Q: What does optB88-vdW give for the neutral Te_Se defect (site 2 of 3) in ordered Y2Se2.5Te0.5 (#12) (supercell size: 30 atoms, reference: pure elements) (remark: doubtful: it includes the strain energy of another functional's geometry)?
A: The formation enthalpy is 0.6 eV.

Task: estimate the LDA result for the neutral O_i defect in ordered In0.875Al0.125N (#156) (supercell size: 48 atoms, reference: pure elements) (remark: doubtful: it includes the strain energy of another functional's geometry).
Answer: formation enthalpy -1.6 eV

Task: estimate the PBEsol result for the neutral Ti_Rh defect (site 2 of 3) in ScTi4Rh5 (#123) (supercell size: 40 atoms, reference: pure elements).
Answer: formation enthalpy 1.9 eV

Q: What does r2SCAN+SOC give for a neutral C vacancy (site 3 of 7) in Ti2Nb3Ta2C7 (Cm) (42-atom cell, from the pure elements) (remark: doubtful: it includes the strain energy of another functional's geometry)?
A: The formation enthalpy is 0.6 eV.

Q: What does PET-MAD-S 1.6 (machine-learned potential) give for a neutral Ga vacancy in GaAlNAs (P2221) (32-atom cell, from the pure elements)?
A: The formation enthalpy is 1.0 eV.

Task: estimate the r2SCAN+rVV10 result for the neutral Va_Al defect (next to 5 Al, 5 Co and 4 Ru) in RuCo3CuAl3 (#99) (supercell size: 32 atoms, reference: pure elements) (remark: doubtful: it includes the strain energy of another functional's geometry).
Answer: formation enthalpy 4.0 eV

Task: estimate the HSE06 result for the neutral Ni_B defect in HfNi2B2 (#139) (supercell size: 25 atoms, reference: pure elements) (remark: doubtful: it includes the strain energy of another functional's geometry).
Answer: formation enthalpy 2.0 eV

Task: estimate the HSE06 result for the neutral Va_Y defect (next to 3 Se and 3 Te) in Y8SbTe4Se3 (#166) (supercell size: 32 atoms, reference: pure elements) (remark: doubtful: it includes the strain energy of another functional's geometry).
Answer: formation enthalpy 0.8 eV

Q: What does r2SCAN give for the neutral Au_i defect in Ca2AuZn4Si3 (#115) (supercell size: 30 atoms, reference: pure elements)?
A: The formation enthalpy is 1.3 eV.

Q: What does HSE06 give for a neutral Cu vacancy in LaNi3Cu2 (P6/mmm) (36-atom cell, from the pure elements) (remark: doubtful: it includes the strain energy of another functional's geometry)?
A: The formation enthalpy is 0.7 eV.

Task: estimate the TM result for the neutral Va_Si defect (site 3 of 3) in La2Rh3GaSi4 (#115) (supercell size: 30 atoms, reference: pure elements) (remark: doubtful: it includes the strain energy of another functional's geometry).
Answer: formation enthalpy 2.7 eV

Q: What does BEEF-vdW give for the neutral Ga_In defect (next to 1 As and 3 N) in InGaNAs (#8) (supercell size: 32 atoms, reference: pure elements) (remark: doubtful: it includes the strain energy of another functional's geometry)?
A: The formation enthalpy is -0.3 eV.

Q: What does BEEF-vdW give for the neutral Va_Zn defect in Sr4Zn (#221) (35-atom cell, Sr-rich growth conditions) (remark: doubtful: it includes the strain energy of another functional's geometry)?
A: The formation enthalpy is 0.0 eV.

Task: estimate the SOGGA result for the neutral Rh_i defect in Ba6RhSb2 (#157) (supercell size: 27 atoms, reference: pure elements) (remark: doubtful: it includes the strain energy of another functional's geometry).
Answer: formation enthalpy -0.4 eV

Q: What does r2SCAN give for the neutral Al_Ti defect (site 1 of 2) in Ti2AlC (#160) (supercell size: 64 atoms, reference: pure elements)?
A: The formation enthalpy is 1.9 eV.

Task: estimate the vdW-DF-cx result for a neutral Al vacancy (next to 10 Al) in LaRhAl11 (P-1) (26-atom cell, from the pure elements) (remark: doubtful: it includes the strain energy of another functional's geometry).
Answer: formation enthalpy 0.0 eV